Simulation summary

formula & space group & case & functional & remark & result \\
\hline
alpha-ZrSi(010) & Pnma & d$_{slab}$ = 3.8 Å & PBEsol & - & D(E) averaged from about 0.2 eV below to about 0.2 eV above E$_{F}$ 0.626 states/eV per atom \\
Ni2InSb & Pmn21 & (100) surface, 3.8 Å film & PBE & - & D(E) averaged from about 0.2 eV below to about 0.2 eV above E$_{F}$ 0.880 states/eV per atom \\
Hf2CN & P-3m1 & (10-10) surface, 8.2 Å film & PBEsol & - & D(E) averaged from about 0.2 eV below to about 0.2 eV above E$_{F}$ 0.601 states/eV per atom \\
B11 ZrAg & P4/nmm & (001) surface, 13.1 Å film & PBEsol & - & D(E) averaged from about 0.2 eV below to about 0.2 eV above E$_{F}$ 1.026 states/eV per atom \\
PdAuSn8 & C222 & (010) surface, 17.3 Å film & revPBE & doubtful & D(E) averaged from about 0.2 eV below to about 0.2 eV above E$_{F}$ 0.454 states/eV per atom \\
Ti2CN & P4/mmm & (110) surface, 6.4 Å film & optB88-vdW & - & D(E) averaged from about 0.2 eV below to about 0.2 eV above E$_{F}$ 0.327 states/eV per atom \\
SrSnP (strontium tin phosphide) & P4/nmm & (100)-oriented surface, d$_{slab}$ = 10.8 Å & LDA & - & D(E) averaged from about 0.2 eV below to about 0.2 eV above E$_{F}$ 0.327 states/eV per atom \\
WC-type NbN(11$\bar{2}$0) & P$\bar{6}$m2 & d$_{slab}$ = 8.8 Å & PBE & - & D(E) averaged from about 0.2 eV below to about 0.2 eV above E$_{F}$ 0.548 states/eV per atom \\
AgCuAl$_{2}$ intermetallic & P$\bar{6}$m2 & (11$\bar{2}$0)-oriented surface, d$_{slab}$ = 4.3 Å & PBEsol & doubtful & D(E) averaged from about 0.2 eV below to about 0.2 eV above E$_{F}$ 0.493 states/eV per atom \\
In & - & (10-11) film, about 12 Å thick, with Sb for the outermost In & r²SCAN+rVV10 & - & D(E) averaged from about 0.2 eV below to about 0.2 eV above E$_{F}$ 0.444 states/eV per atom \\
TiVSi4 & Amm2 & (010) surface, 5.2 Å film & PBE & - & D(E) averaged from about 0.2 eV below to about 0.2 eV above E$_{F}$ 0.747 states/eV per atom \\
ThCr2Si2-type SrCo$_{2}$P$_{2}$(101) & I4/mmm & d$_{slab}$ = 10.6 Å & PBE & - & D(E) averaged from about 0.2 eV below to about 0.2 eV above E$_{F}$ 0.643 states/eV per atom; maximum atom-resolved spin moment 0.000 μB \\
Ag & - & slab cut parallel to the (0001) plane, thickness ≈ 7 Å, Au substituted for the outermost Ag & WC+SOC & - & D(E) averaged from about 0.2 eV below to about 0.2 eV above E$_{F}$ 0.311 states/eV per atom \\
ZrTiSi$_{2}$ (zirconium titanium silicide) & P2$_{1}$/m & - & r²SCAN & - & D(E) averaged from about 0.2 eV below to about 0.2 eV above E$_{F}$ 0.271 states/eV per atom \\
YNi2B2C & I4/mmm & (100) surface, 5.3 Å film & PBE & - & D(E) averaged from about 0.2 eV below to about 0.2 eV above E$_{F}$ 0.507 states/eV per atom \\
γ-FeSi$_{2}$(111) & - & d$_{slab}$ = 9.3 Å & PBE & - & D(E) averaged from about 0.2 eV below to about 0.2 eV above E$_{F}$ 0.712 states/eV per atom; maximum atom-resolved spin moment 0.000 μB \\
MnP-type NiSi & Pnma & - & PW91 & - & D(E) averaged from about 0.2 eV below to about 0.2 eV above E$_{F}$ 0.286 states/eV per atom \\
ScTaC$_{2}$ (scandium tantalum carbide) & R$\bar{3}$m & - & PBE & - & D(E) averaged from about 0.2 eV below to about 0.2 eV above E$_{F}$ 0.141 states/eV per atom \\
fluorite-type NiSi$_{2}$(111) & - & d$_{slab}$ = 12.4 Å & PBE & - & D(E) averaged from about 0.2 eV below to about 0.2 eV above E$_{F}$ 0.315 states/eV per atom \\
HfZrC$_{2}$ (hafnium zirconium carbide) & R$\bar{3}$m & (10$\bar{1}$0)-oriented surface, d$_{slab}$ = 5.7 Å & PBEsol & - & D(E) averaged from about 0.2 eV below to about 0.2 eV above E$_{F}$ 0.628 states/eV per atom \\
half-Heusler TiFeSb(110) & - & d$_{slab}$ = 4.2 Å & PBEsol & - & D(E) averaged from about 0.2 eV below to about 0.2 eV above E$_{F}$ 0.852 states/eV per atom; DOS spin polarization near E$_{F}$ -53.26 %; maximum atom-resolved spin moment 0.835 μB \\
PtPdAuIn intermetallic & Pmm2 & - & PBE & - & D(E) averaged from about 0.2 eV below to about 0.2 eV above E$_{F}$ 0.288 states/eV per atom; Fermi-surface average of v$_{F}$ 8.303 10⁵ m/s; G$_{VRH}$ 39.61 GPa; VRH Young's modulus 109.3 GPa; Poisson's ratio (Voigt–Reuss–Hill average) 0.380; polycrystalline longitudinal sound velocity 3.718 km/s \\
Cu & Fm$\bar{3}$m & - & r²SCAN & - & D(E) averaged from about 0.2 eV below to about 0.2 eV above E$_{F}$ 0.280 states/eV per atom; Fermi-surface average of v$_{F}$ 11.59 10⁵ m/s \\
WMo$_{2}$Si$_{6}$ (tungsten molybdenum silicide) & Immm & (001)-oriented surface, d$_{slab}$ = 9.6 Å & PBEsol & - & D(E) averaged from about 0.2 eV below to about 0.2 eV above E$_{F}$ 0.493 states/eV per atom \\